w-AlN, Sb at the N position, charge -1, spin 1/2, about Cs symmetry, nucleus: Al with 4 N at 1.90 to 1.94 Å, 3.24 Å from the atom with the most spin
functional: DD-PBE0 on HSE06 geometries
quadrupole coupling eQVzz/h of ²⁷Al: 4.60 MHz
net spin on the atom (in its Voronoi cell): 0.010 electrons

amorphous phase of In-Ga-Zn-O with 3:2:1 cation stoichiometry, O atom (bonded to 1 In, 2 Ga and 1 Zn; 3.33 Å from the defect) at interstitial H (charge +1; as a hydroxyl; nearest metals Ga at 2.4 Å, Zn at 2.5 Å, Ga at 2.8 Å, Zn at 2.9 Å and Ga at 3.1 Å)
functional: LAK on r²SCAN geometries
remark: such values missed their lab check; a learned potential made the glass
quadrupole coupling C_Q of ¹⁷O: -2.13 MHz

Ga-Zn-O in the amorphous phase (Ga:Zn at. ratio 5:1), O atom (neighbours Ga at 1.87 Å (which has 4 O), Ga at 1.92 Å (4 O), Ga at 1.92 Å (4 O); 2.08 Å from the defect) at an O vacancy (charge +2; the missing O was bonded to 4 Ga; nearest metals Ga at 2.0 Å, Ga at 2.1 Å, Ga at 2.3 Å, Ga at 2.4 Å and Ga at 3.6 Å)
functional: r²SCAN
remark: such values missed their lab check; a learned potential made the glass
quadrupole coupling C_Q of ¹⁷O: 7.43 MHz
field-gradient asymmetry η: 0.17

Ga-Zn-O in the amorphous phase (Ga:Zn at. ratio 1:2), O atom (bonded to 2 Ga and 1 Zn; 3.78 Å from the defect) at interstitial H (charge +1; as a hydroxyl; nearest metals Zn at 2.3 Å, Zn at 2.4 Å, Ga at 2.5 Å, Zn at 2.8 Å and Zn at 3.0 Å)
functional: HSE06 on r²SCAN geometries
remark: such values missed their lab check; a learned potential made the glass
quadrupole coupling C_Q of ¹⁷O: 4.71 MHz

the reaction Mo((CH3)3CN)(N(CH3)2)2* → Mo((CH3)3CN)(N(CH3)2)* + N(CH3)2* on Si-terminated Mo5Si3(110)
functional: rev-vdW-DF2
remark: this method missed its lab check; the barrier may be too low, as DFT didn't follow the whole path
activation barrier from the adsorbed reactant: 0.06 eV

amorphous SiO2 with 4.1 OH/nm², band of the Si-O stretch of O bonded to Hf and Si (the lower in wavenumber of 2 such; 3 modes per cell) at the reacting site after the step O-H* + (O)2Hf(NEtMe)2* → (O)3Hf(NEtMe)* + HNEtMe (earlier: Hf(NEtMe)4 binds at O-H and loses NEtMe as HNEtMe, then the grafted group loses NEtMe as HNEtMe to another O-H), 1.5 nm² cell
functional: GGA-PBEsol
remark: not checked against measurements; one small patch, and a learned potential made the glass; the product may have lower forms; rough, from few k-points
infrared intensity (per cell, summed over both in-plane directions): 2300 km/mol

otherwise H-covered Si(110), band of the rock of PH2 bonded to Ge (one mode per cell) at the reacting site after the step PH3(g) → PH2* + H* (at two bonded surface atoms (bare Ge and bare Ge)), 1.3 nm² cell
functional: r²SCAN+rVV10
remark: not checked against measurements; the product may have lower forms
infrared intensity (per cell, field normal to the surface): 0.0 km/mol

single interstitial Y atom in a-Ru50Zr50, relaxed from the largest voids, mean over sites
functional: PBEsol on r²SCAN geometries
remark: not checked against measurements; a learned potential made the glass
solution energy (against bulk Y): 0.63 eV
solution energy at the easiest hop's saddle (against bulk Y): 2.24 eV

amorphous In-Ga-Zn oxide (In:Ga:Zn = 1:1:4), O atom (of a hydroxyl; neighbours Zn at 2.03 Å (which has 5 O), Zn at 2.06 Å (4 O), In at 2.33 Å (6 O); H at 0.997 Å; 1.0 Å from the defect) at interstitial H (charge +1; as a hydroxyl; nearest metals Zn at 2.4 Å, In at 2.5 Å, Zn at 2.5 Å, In at 2.6 Å and Zn at 2.7 Å)
functional: LAK on r²SCAN geometries
remark: such values missed their lab check; a learned potential made the glass; includes a lasting rearrangement of the glass
quadrupole coupling C_Q of ¹⁷O: -5.19 MHz
field-gradient asymmetry η: 0.56

diamond (C), substitutional Mo, charge 0, spin 1, about Td symmetry
functional: DD-PBE0 on HSE06 geometries
net spin on all the C atoms: 0.55 electrons
net spin on all the Mo atoms: 1.45 electrons

amorphous HfO2 with 6.7 F per nm², etch step *HfF5 + HF(g) → *HfF5-F + H (on 1 O) (HF splitting its H-F bond), at a site where one Hf atom starts bonded to F at 1.89, F at 2.06, F at 2.09, F at 2.15, F at 2.16, O at 1.96 Å, 1.19 nm² cell
functional: rev-vdW-DF2//r²SCAN+rVV10
remark: not checked against measurements; one patch of a glass that a learned potential made; one site of one small amorphous model; the surface is metastable, as it has a lower form
adsorption energy before reaction (negative if bound): -0.42 eV
reaction energy (from the separated reactants to the product): -0.44 eV

Hf_Ni in a-Ni50Zr50, mean over sites
functional: r²SCAN
remark: this method missed its lab check; a learned potential made the glass; some hops differ from the host atom's; only 1 site gave a value; sites were chosen for an easy hop of the host's atom
activation energy of the vacancy hop relative to Ni's own (barrier difference less binding): -0.69 eV

single interstitial Ge atom in a-Ti42Si8N50, relaxed from the largest voids, mean over sites
functional: PBEsol on r²SCAN geometries
remark: the same calculation in r2SCAN missed its lab check; a learned potential made the glass; an estimate, as the glass settled further at some sites; the glass settled further at some sites; other atoms move most in some hops; single hops understate the barrier to diffusion
solution energy at the easiest hop's saddle (against bulk Ge): 2.07 eV

reaction of adsorbed WCl6 with adsorbed BH2 to form adsorbed WCl5 and BH2Cl on W(110)
functional: harmonic transition-state theory on RPBE//rev-vdW-DF2
remark: only an estimate, as no saddle converged; further bonds break past the saddle
log10 of the forward rate constant in s⁻¹ (200 °C, per site at unit coverages): 12.2
log10 of the forward rate constant in s⁻¹ (300 °C, per site at unit coverages): 12.3
log10 of the forward rate constant in s⁻¹ (400 °C, per site at unit coverages): 12.3
log10 of the backward rate constant in s⁻¹ (300 °C, per site at unit coverages): -7.7

Ge-I, substitutional Mn, at the measured lattice, charge -2, spin 5/2, about Td symmetry, nucleus: Ge with 3 Ge at 2.43 to 2.44 Å and 1 Mn at 2.46 Å, 2.46 Å from the atom with the most spin, mean of 4 alike
functional: DD-PBE0 on HSE06 geometries
remark: the isotropic part lacks core polarization
isotropic ⁷³Ge hyperfine coupling a: 2.40 MHz
axial ⁷³Ge hyperfine coupling b (A∥ = a + 2b): 0.11 MHz

InGaZnO4 quenched into the amorphous state at 270 K ps⁻¹, O atom (neighbours Ga at 1.89 Å (which has 4 O), Zn at 1.99 Å (4 O), Zn at 2.02 Å (4 O), Ga at 2.08 Å (5 O)), defect-free, quenched sample 8, 1 eV broadening, energy scale calibrated to ZnO's measured peak
functional: LAK with a full core hole on r²SCAN geometries
remark: such values missed their lab check; a learned potential made the glass
onset of the O K-edge absorption (where the cross-section reaches 0.25 Mb): 532.51 eV
centroid of the O K-edge absorption (over 528 to 548 eV): 538.92 eV
peak energy of the O K-edge absorption (1st of 3 peaks): 534.9 eV
peak energy of the O K-edge absorption (2nd of 3 peaks): 537.8 eV
peak energy of the O K-edge absorption (3rd of 3 peaks): 541.0 eV